Computed values

## MoNb2Ta2W7 (P3m1), neutral W vacancy defect (Vac_{W}) (next to 4 Ta and 4 W), 36-atom cell
rMS-RPBEl results
density of states within about 0.4 eV of the Fermi level: 0.579 states/eV per atom

## RhV8 (I4/mmm), neutral Rh on the vanadium site (Rh_{V}) (next to 8 V), 27-atom cell
rev-vdW-DF2 results
density of states within about 0.4 eV of the Fermi level: 1.004 states/eV per atom

## BaAuIn3 (I4mm), neutral Au-on-In antisite (5-fold site), 25-atom cell
DFT-PBEsol results
density of states within about 0.4 eV of the Fermi level: 0.456 states/eV per atom

## C2Nb4PZn (P-6m2)
LDA+SOC results
density of states within about 0.4 eV of the Fermi level: 0.337 states/eV per atom